First-principles data

compound; symmetry; case; method; remark; result
monoclinic Ta6O; C2/m; under biaxial strain of +2.4% in the (001) plane; r2SCAN+SOC; -; "electronic density of states near the Fermi level (within about 0.2 eV) 0.494 states/eV per atom; total energy per atom referenced to zero strain 18.47 meV/atom; ⟨σ_∥⟩ (tension positive) 7.409 GPa"
TaMo2; Cmcm; on the lattice of WMo2; SCAN; -; electronic density of states near the Fermi level (within about 0.2 eV) 0.465 states/eV per atom
orthorhombic Pb3O4; Pbam; -; DFT-PBEsol; -; lowest q = 0 optical phonon frequency ν_opt (minus sign if imaginary) 30.11 cm⁻¹
YMn2Si2; I4/mmm; -; DFT (r2SCAN); doubtful; lowest q = 0 optical phonon frequency ν_opt (minus sign if imaginary) 175.2 cm⁻¹